crystal  case  theory  remark  ΔG°(25 °C) [kJ/mol]
aqueous conversion of [Fe(CH5N)(H2O)5]³⁺ (octahedral, sextet, ligand bound by 1 amine N) to [Fe(CH5N)(H2O)6]³⁺ (pentagonal bipyramidal, sextet, ligand bound by 1 amine N)  balanced by liquid water; ligand, in any protonation state: methylamine  LC-ωPBE-D3(BJ)/SMD//B3LYP-D4 with no outer waters  not checked against measurements  46.8
aqueous conversion of [Pb(NH2OH)(H2O)5]²⁺ (pentagonal pyramidal, singlet, ligand bound by 1 O on N, protonated at amine N) to [Pb(NH2OH)(H2O)4]²⁺ (square pyramidal, singlet, ligand bound by 1 O on N, protonated at amine N)  balanced by liquid water; ligand, in any protonation state: hydroxylamine  ωB97M-V/SMD//B3LYP-D4 with 12 explicit outer waters and a learned potential's vibrations  not checked against measurements; unsure by about 10 kJ/mol  2.0
the aqueous conversion of [Sb(OH)5(H2O)] (octahedral, singlet) to [Sb(OH)5] (trigonal bipyramidal, singlet)  balanced by liquid water  LC-ωPBE-D3(BJ)/SMD//B3LYP-D4 with no outer waters  not checked against measurements  11.6
aqueous conversion of [Fe(C2H8N2)(H2O)4]²⁺ (octahedral, quintet, ligand bound by 2 amine N) to [Fe(C2H8N2)(H2O)5]²⁺ (octahedral, quintet, ligand bound by 1 amine N)  balanced by liquid water; ligand, in any protonation state: ethylenediamine  r²SCAN-D4/SMD//B3LYP-D4 with no outer waters  not checked against measurements  30.5
aqueous conversion of [WO2(C2H4O2)2(OH)2] (distorted octahedral, singlet, ligand bound by 2 carboxyl O, protonated at carboxyl O ×2) to [WO2(C2H3O2)(C2H4O2)(OH)] (octahedral, singlet, ligand bound by 3 carboxyl O, protonated at carboxyl O)  balanced by liquid water; ligand, in any protonation state: acetate  r²SCAN-D4/SMD//B3LYP-D4 with no outer waters  not checked against measurements  10.5
aqueous conversion of [Ni(C5H10NO2S)(H2O)3]⁺ (octahedral, triplet, ligand bound by 1 amine N, 1 carboxyl O and 1 thioether S) to [Ni(C5H10NO2S)(H2O)2]⁺ (square pyramidal, triplet, ligand bound by 1 amine N, 1 carboxyl O and 1 thioether S)  balanced by liquid water; ligand, in any protonation state: L-methioninate  LC-ωPBE-D3(BJ)/SMD//B3LYP-D4 with no outer waters  not checked against measurements  14.8
aqueous conversion of [Cu(C3H4N2)2(H2O)4]²⁺ (octahedral, doublet, ligand bound by 2 ring N, protonated at ring N ×2) to [Cu(C3H4N2)2(H2O)3]²⁺ (square pyramidal, doublet, ligand bound by 2 ring N, protonated at ring N ×2)  balanced by liquid water; ligand, in any protonation state: pyrazole  ωB97M-V/SMD//B3LYP-D4 with 12 explicit outer waters and a learned potential's vibrations  not checked against measurements; unsure by about 10 kJ/mol  8.0
coordination change from octahedral [GeF5(H2O)]⁻ to trigonal bipyramidal [GeF5]⁻ in aqueous medium (spin multiplicity 1 for both)  balanced by liquid water  PBE0-D3(BJ)/SMD//B3LYP-D4 with no outer waters  not checked against measurements  11.3
aqueous conversion of [Ga(C3H2O4)2(H2O)2]⁻ (octahedral, singlet, ligand bound by 4 carboxyl O) to [Ga(C3H2O4)(C3H3O4)(OH)(H2O)2]⁻ (octahedral, singlet, ligand bound by 3 carboxyl O, protonated at carboxyl O)  balanced by liquid water; ligand, in any protonation state: malonate  ωB97M-V/SMD//B3LYP-D4 with no outer waters  not checked against measurements  33.1
the aqueous conversion of [ZnI(H2O)5]⁺ (octahedral, singlet) to [ZnI(H2O)4]⁺ (square pyramidal, singlet)  balanced by liquid water  ωB97M-V/SMD//B3LYP-D4 with 12 explicit outer waters and a learned potential's vibrations  not checked against measurements; unsure by about 10 kJ/mol  8.0
aqueous conversion of [Al(C4H2O4)(H2O)4]⁺ (octahedral, singlet, ligand bound by 2 carboxyl O) to [Al(C4H2O4)(H2O)5]⁺ (octahedral, singlet, ligand bound by 1 carboxyl O)  balanced by liquid water; ligand, in any protonation state: maleate  r²SCAN-D4/SMD//B3LYP-D4 with no outer waters  not checked against measurements  1.5
the aqueous conversion of [In(CH3N5)(OH)2(H2O)3]⁺ (distorted octahedral, singlet, ligand bound by 1 ring N, protonated at ring N) to [In(CH2N5)(OH)(H2O)4]⁺ (octahedral, singlet, ligand bound by 1 ring N)  balanced by liquid water; ligand, in any protonation state: 5-aminotetrazolate  PBE0-D3(BJ)/SMD//B3LYP-D4 with no outer waters  not checked against measurements  3.6
aqueous conversion of [Cu(C4H4O6)(H2O)3] (octahedral, doublet, ligand bound by 1 alcohol OH and 2 carboxyl O, protonated at alcohol O and coordinated alcohol O) to [Cu(C4H4O6)(H2O)4] (square pyramidal, doublet, ligand bound by 1 carboxyl O, protonated at alcohol O ×2)  balanced by liquid water; ligand, in any protonation state: L-tartrate  LC-ωPBE-D3(BJ)/SMD//B3LYP-D4 with no outer waters  not checked against measurements  21.3
aqueous conversion of [Sc(H2PO4)(H2O)5]²⁺ (octahedral, singlet, ligand bound by 1 phosphoryl O, protonated at phosphoryl O ×2) to [Sc(H2PO4)(H2O)7]²⁺ (dodecahedral, singlet, ligand bound by 1 phosphoryl O, protonated at phosphoryl O ×2)  balanced by liquid water; ligand, in any protonation state: phosphate  ωB97M-V/SMD//B3LYP-D4 with 12 explicit outer waters and a learned potential's vibrations  not checked against measurements; unsure by about 10 kJ/mol  26.0
aqueous conversion of [MoO3(C6H4O2)]²⁻ (distorted trigonal bipyramidal, singlet, ligand bound by 2 phenolic O) to [MoO3(C6H4O2)(H2O)]²⁻ (octahedral, singlet, ligand bound by 2 phenolic O)  balanced by liquid water; ligand, in any protonation state: catecholate  PBE0-D3(BJ)/SMD//B3LYP-D4 with no outer waters  not checked against measurements  14.8
aqueous conversion of [Ce(H3SiO4)(OH)(H2O)6]⁺ (square antiprismatic, doublet, ligand bound by 1 O, protonated at O ×3) to [Ce(H3SiO4)(OH)(H2O)5]⁺ (capped trigonal prismatic, doublet, ligand bound by 1 O, protonated at O ×3)  balanced by liquid water; ligand, in any protonation state: silicate  PBE0-D3(BJ)/SMD//B3LYP-D4 with no outer waters  not checked against measurements  7.2
aqueous conversion of [Mn(HO2)3(H2O)3]⁻ (distorted octahedral, sextet, ligand bound by 2 O and 1 OH, protonated at O ×2 and coordinated O) to [Mn(HO2)2(H2O2)(OH)(H2O)]⁻ (trigonal bipyramidal, sextet, ligand bound by 2 O and 1 OH, protonated at O ×3 and coordinated O)  balanced by liquid water; ligand, in any protonation state: peroxide  ωB97M-V/SMD//B3LYP-D4 with no outer waters  not checked against measurements  -8.8
aqueous conversion of [RuO3(OH)(H2O)]⁻ (trigonal bipyramidal, triplet) to [RuO2(OH)3]⁻ (trigonal bipyramidal, singlet)  balanced by liquid water  ωB97M-V/SMD//B3LYP-D4 with 12 explicit outer waters and a learned potential's vibrations  not checked against measurements; unsure by about 10 kJ/mol  20.0
aqueous conversion of [MnCl3(H2O)2]⁻ (trigonal bipyramidal, sextet) to [MnCl3(H2O)3]⁻ (octahedral, sextet)  balanced by liquid water  r²SCAN-D4/SMD//B3LYP-D4 with no outer waters  not checked against measurements  14.8
aqueous conversion of [Ga(C3H10N2)(H2O)4]³⁺ (octahedral, singlet, ligand bound by 2 amine N) to [Ga(C3H11N2)(OH)(H2O)4]³⁺ (octahedral, singlet, ligand bound by 1 amine N, protonated at amine N)  balanced by liquid water; ligand, in any protonation state: 1,3-diaminopropane  ωB97M-V/SMD//B3LYP-D4 with no outer waters  not checked against measurements  8.7
aqueous conversion of [Cu(H3SiO4)(OH)(H2O)3] (square pyramidal, doublet, ligand bound by 1 O, protonated at O ×3) to [Cu(H3SiO4)(OH)(H2O)2] (square planar, doublet, ligand bound by 1 O, protonated at O ×3)  balanced by liquid water; ligand, in any protonation state: silicate  PBE0-D3(BJ)/SMD//B3LYP-D4 with no outer waters  not checked against measurements  1.2
the aqueous conversion of [Ta(C6H6O7)(OH)3(H2O)] (distorted octahedral, singlet, ligand bound by 1 alcohol O and 1 carboxyl O, protonated at carboxyl O ×2) to [Ta(C6H5O7)(OH)2(H2O)] (octahedral, singlet, ligand bound by 1 alcohol O and 2 carboxyl O, protonated at carboxyl O)  balanced by liquid water; ligand, in any protonation state: citrate  r²SCAN-D4/SMD//B3LYP-D4 with no outer waters  not checked against measurements  20.1
aqueous reaction taking the octahedral singlet complex [VCl5(H2O)] to the trigonal bipyramidal singlet complex [VCl5]  balanced by liquid water  PBE0-D3(BJ)/SMD//B3LYP-D4 with no outer waters  not checked against measurements  13.7
the aqueous conversion of [CuBr(H2O)3] (distorted tetrahedral, singlet) to [CuBr(H2O)] (linear, singlet)  balanced by liquid water  PBE0-D3(BJ)/SMD//B3LYP-D4 with no outer waters  not checked against measurements  -18.1
aqueous conversion of [Zn(C2H2O2S)(H2O)4] (octahedral, singlet, ligand bound by 1 carboxyl O and 1 thiol S) to [Zn(C2H2O2S)(H2O)2] (tetrahedral, singlet, ligand bound by 1 carboxyl O and 1 thiol S)  balanced by liquid water; ligand, in any protonation state: thioglycolate  ωB97M-V/SMD//B3LYP-D4 with no outer waters  not checked against measurements  -8.3
the aqueous conversion of [Ta(NO2)(OH)4(H2O)] (distorted octahedral, singlet, ligand bound by 1 O) to [Ta(NO2)(OH)4] (octahedral, singlet, ligand bound by 2 O)  balanced by liquid water; ligand, in any protonation state: nitrite  r²SCAN-D4/SMD//B3LYP-D4 with no outer waters  not checked against measurements  10.6
aqueous conversion of [Hg(NO3)(H2O)5]⁺ (octahedral, singlet, ligand bound by 1 O) to [Hg(NO3)(H2O)4]⁺ (trigonal bipyramidal, singlet, ligand bound by 1 O)  balanced by liquid water; ligand, in any protonation state: nitrate  ωB97M-V/SMD//B3LYP-D4 with 12 explicit outer waters and a learned potential's vibrations  not checked against measurements; unsure by about 10 kJ/mol  10.0
aqueous conversion of [Sc(SO4)(H2O)5]⁺ (pentagonal bipyramidal, singlet, ligand bound by 2 sulfuryl O) to [Sc(SO4)(H2O)7]⁺ (square antiprismatic, singlet, ligand bound by 1 sulfuryl O)  balanced by liquid water; ligand, in any protonation state: sulfate  LC-ωPBE-D3(BJ)/SMD//B3LYP-D4 with no outer waters  not checked against measurements  37.4
aqueous conversion of [Cu(C3H2O4)2(H2O)]²⁻ (square pyramidal, doublet, ligand bound by 4 carboxyl O) to [Cu(C3H2O4)2(H2O)2]²⁻ (square pyramidal, doublet, ligand bound by 3 carboxyl O)  balanced by liquid water; ligand, in any protonation state: malonate  LC-ωPBE-D3(BJ)/SMD//B3LYP-D4 with no outer waters  not checked against measurements  27.3
aqueous conversion of [MoO2F2(OH)2]³⁻ (distorted octahedral, doublet) to [MoO3F2]³⁻ (trigonal bipyramidal, doublet)  balanced by liquid water  LC-ωPBE-D3(BJ)/SMD//B3LYP-D4 with no outer waters  not checked against measurements  22.2
aqueous conversion of [Zn(C2H6O2)(H2O)4]²⁺ (octahedral, singlet, ligand bound by 2 alcohol OH, protonated at coordinated alcohol O ×2) to [Zn(C2H6O2)(H2O)5]²⁺ (octahedral, singlet, ligand bound by 1 alcohol OH, protonated at alcohol O and coordinated alcohol O)  balanced by liquid water; ligand, in any protonation state: ethylene glycol  ωB97M-V/SMD//B3LYP-D4 with no outer waters  not checked against measurements  14.4
the aqueous conversion of [Al(HO2)2(H2O)4]⁺ (octahedral, singlet, ligand bound by 2 O, protonated at O ×2) to [Al(HO2)2(H2O)3]⁺ (trigonal bipyramidal, singlet, ligand bound by 2 O, protonated at O ×2)  balanced by liquid water; ligand, in any protonation state: peroxide  ωB97M-V/SMD//B3LYP-D4 with no outer waters  not checked against measurements  16.9